## ordered Al0.25Ga0.75Sb0.25As0.75 (space group R3m, No. 160)
DFT-PBEsol results
shear modulus (Hill average): 38.40 GPa
Young's modulus (Hill average): 96.25 GPa
highest zone-centre vibration of the computed cell: 342.9 cm⁻¹
energy of mixing from Al4SbAs3 and Ga4SbAs3 in the P-43m structure: 3.060 meV/atom
Poisson's ratio (Hill average): 0.253
Vickers hardness (empirical estimate): 5.798 GPa

## ordered Hf0.5Zr0.375Ti0.125S2 (space group P-3m1, No. 164)
MACE-MPA-0+D3(BJ) (machine-learned potential) results
shear modulus (Hill average): 24.64 GPa
Young's modulus (Hill average): 62.40 GPa
elastic constant C11: 155.0 GPa
elastic constant C12: 33.35 GPa
elastic constant C13: 13.46 GPa
elastic constant C33: 44.88 GPa

## ordered Sn0.125Ge0.125Si0.75O2 (space group C2, No. 5)
rigid-ion Morse (force field) results
shear modulus (Hill average): 26.55 GPa
Young's modulus (Hill average): 38.76 GPa
highest zone-centre vibration of the computed cell: 1068 cm⁻¹
energy of mixing from GeSi3O8 and SnSi3O8 in the C2 structure: 2.066 meV/atom

## Na2TaNbO6 (space group R3)
DFT-PBE results
shear modulus (Hill average): 57.96 GPa
Young's modulus (Hill average): 148.6 GPa
elastic constant C11: 211.7 GPa
elastic constant C12: 68.50 GPa
elastic constant C13: 65.80 GPa
elastic constant C33: 198.6 GPa

## Co5NiP3 (space group Amm2, No. 38)
PET-OMat-S (machine-learned potential) results
shear modulus (Hill average): 73.86 GPa
Young's modulus (Hill average): 198.2 GPa
highest zone-centre vibration of the computed cell: 440.4 cm⁻¹
energy of mixing from Ni2P and Co2P in the P-62m structure: 0.922 meV/atom
Poisson's ratio (Hill average): 0.341
longitudinal speed of sound in a polycrystal: 6.326 km/s

## SrBiSbO6 (space group P312, No. 149)
MACE-MPA-0 (machine-learned potential) results
shear modulus (Hill average): 38.52 GPa
Young's modulus (Hill average): 99.12 GPa
highest zone-centre vibration of the computed cell: 600.9 cm⁻¹
energy of mixing from SrBi2O6 and SrSb2O6 in the P-31m structure: 7.603 meV/atom
Poisson's ratio (Hill average): 0.286
longitudinal speed of sound in a polycrystal: 4.645 km/s

## ordered In2Te1.5S1.5 (space group P1, No. 1)
DFT-PBEsol results
shear modulus (Hill average): 12.70 GPa
Young's modulus (Hill average): 31.88 GPa
highest zone-centre vibration of the computed cell: 326.9 cm⁻¹
energy of mixing from In2S3 and In2Te3 in the Imm2 structure: 17.87 meV/atom
Poisson's ratio (Hill average): 0.255
longitudinal speed of sound in a polycrystal: 2.756 km/s

## YScTaNbO8 (space group P2, No. 3)
SevenNet-0 (machine-learned potential) results
shear modulus (Hill average): 48.23 GPa
Young's modulus (Hill average): 129.5 GPa
highest zone-centre vibration of the computed cell: 779.2 cm⁻¹
energy of mixing from YScTa2O8 and YScNb2O8 in the P2 structure: -0.691 meV/atom
Poisson's ratio (Hill average): 0.343
longitudinal speed of sound in a polycrystal: 5.870 km/s

## Lu3Pt3In2Sn (space group Amm2, No. 38)
PET-OMAD-S (machine-learned potential) results
shear modulus (Hill average): 41.15 GPa
Young's modulus (Hill average): 109.8 GPa
highest zone-centre vibration of the computed cell: 171.5 cm⁻¹
Poisson's ratio (Hill average): 0.335
longitudinal speed of sound in a polycrystal: 3.537 km/s
transverse speed of sound in a polycrystal: 1.763 km/s

## Sr6AlGaN6 (space group P-6)
PET-OMat-S (machine-learned potential) results
shear modulus (Hill average): 35.96 GPa
Young's modulus (Hill average): 89.62 GPa
highest zone-centre vibration of the computed cell: 658.6 cm⁻¹
energy of mixing from Sr3GaN3 and Sr3AlN3 in the P63/m structure: 0.105 meV/atom
Poisson's ratio (Hill average): 0.246
longitudinal speed of sound in a polycrystal: 4.995 km/s

## Al6As2PSb3 (space group P31m, No. 157)
SevenNet-0+D3(BJ) (machine-learned potential) results
shear modulus (Hill average): 22.47 GPa
Young's modulus (Hill average): 60.39 GPa
highest zone-centre vibration of the computed cell: 399.6 cm⁻¹
energy of mixing from Al2AsSb and Al2PSb in the P3m1 structure: -0.450 meV/atom

## ordered GaTe0.25Se0.75 (space group P3m1, No. 156)
SevenNet-l3i5+D3(BJ) (machine-learned potential) results
shear modulus (Hill average): 11.48 GPa
Young's modulus (Hill average): 30.40 GPa
elastic constant C11: 63.23 GPa
elastic constant C12: 28.03 GPa
elastic constant C13: 13.74 GPa
elastic constant C33: 36.73 GPa

## Be5Hf (space group P6/mmm, No. 191)
PET-OMAD-S (machine-learned potential) results
shear modulus (Hill average): 103.7 GPa
Young's modulus (Hill average): 240.5 GPa
elastic constant C11: 226.2 GPa
elastic constant C12: 85.16 GPa
elastic constant C13: 45.35 GPa
elastic constant C33: 256.7 GPa

## ordered PbTe0.25S0.25Se0.5 (space group I4/mmm, No. 139)
MACE-MPA-0 (machine-learned potential) results
shear modulus (Hill average): 20.36 GPa
Young's modulus (Hill average): 52.70 GPa
highest zone-centre vibration of the computed cell: 181.3 cm⁻¹
Poisson's ratio (Hill average): 0.294
longitudinal speed of sound in a polycrystal: 3.012 km/s
transverse speed of sound in a polycrystal: 1.628 km/s

## CsAg3Cl4 (space group Pm-3m, No. 221)
DFT-PBEsol results
shear modulus (Hill average): 9.16 GPa
Young's modulus (Hill average): 25.25 GPa
highest zone-centre vibration of the computed cell: 292.8 cm⁻¹
Poisson's ratio (Hill average): 0.378
longitudinal speed of sound in a polycrystal: 3.103 km/s
transverse speed of sound in a polycrystal: 1.376 km/s

## ZrTiSi2 (space group Pmn21)
PET-OMAD-S (machine-learned potential) results
shear modulus (Hill average): 93.03 GPa
Young's modulus (Hill average): 228.9 GPa
Poisson's ratio (Hill average): 0.230
longitudinal speed of sound in a polycrystal: 7.219 km/s
transverse speed of sound in a polycrystal: 4.272 km/s
elastic Debye temperature: 560.3 K

## MnW3 (space group Fm-3m, No. 225)
SevenNet-0 (machine-learned potential) results
shear modulus (Hill average): 39.06 GPa
Young's modulus (Hill average): 112.0 GPa
highest zone-centre vibration of the computed cell: 130.1 cm⁻¹
energy of mixing from W and Mn in the Im-3m structure: -0.468 meV/atom
Poisson's ratio (Hill average): 0.433
longitudinal speed of sound in a polycrystal: 4.501 km/s

## ordered Ta0.5Nb0.5VO5 (space group P1, No. 1)
DFT-PBEsol results
shear modulus (Hill average): 47.01 GPa
Young's modulus (Hill average): 127.0 GPa
highest zone-centre vibration of the computed cell: 1034 cm⁻¹
energy of mixing from NbVO5 and TaVO5 in the Cm structure: 1.691 meV/atom

## Y5InN6 (space group C2/m, No. 12)
PET-OMAD-S+D3(BJ) (machine-learned potential) results
shear modulus (Hill average): 108.9 GPa
Young's modulus (Hill average): 269.2 GPa
highest zone-centre vibration of the computed cell: 585.9 cm⁻¹

## SnSi3C4 (space group P-43m)
PET-OMat-S+D3(BJ) (machine-learned potential) results
shear modulus (Hill average): 151.3 GPa
Young's modulus (Hill average): 358.0 GPa
highest zone-centre vibration of the computed cell: 800.5 cm⁻¹
energy of mixing from SiC and SnC in the F-43m structure: 96.00 meV/atom
Poisson's ratio (Hill average): 0.183
Vickers hardness (empirical estimate): 22.85 GPa

## ordered HgAl1.5In0.5Se4 (space group C2, No. 5)
PET-OMAD-S (machine-learned potential) results
shear modulus (Hill average): 19.29 GPa
Young's modulus (Hill average): 48.50 GPa
highest zone-centre vibration of the computed cell: 380.0 cm⁻¹
energy of mixing from HgIn2Se4 and HgAl2Se4 in the I-4 structure: 1.654 meV/atom
Poisson's ratio (Hill average): 0.257
longitudinal speed of sound in a polycrystal: 3.238 km/s

## TaNb5O15 (space group P1, No. 1)
MACE-MPA-0 (machine-learned potential) results
shear modulus (Hill average): 40.04 GPa
Young's modulus (Hill average): 103.8 GPa
highest zone-centre vibration of the computed cell: 872.8 cm⁻¹
energy of mixing from Ta2O5 and Nb2O5 in the Cm structure: -4.118 meV/atom
Poisson's ratio (Hill average): 0.296
longitudinal speed of sound in a polycrystal: 5.164 km/s

## ordered In0.25Ga0.75Sb (space group P-43m, No. 215)
PET-OMat-S+D3(BJ) (machine-learned potential) results
shear modulus (Hill average): 24.85 GPa
Young's modulus (Hill average): 63.37 GPa
highest zone-centre vibration of the computed cell: 211.4 cm⁻¹
energy of mixing from InSb and GaSb in the F-43m structure: 12.27 meV/atom
Poisson's ratio (Hill average): 0.275
Vickers hardness (empirical estimate): 3.753 GPa

## CoNiAl (space group P3m1)
EAM (force field) results
shear modulus (Hill average): 69.42 GPa
Young's modulus (Hill average): 185.3 GPa
elastic constant C11: 317.4 GPa
elastic constant C12: 148.8 GPa
elastic constant C13: 107.6 GPa
elastic constant C33: 318.1 GPa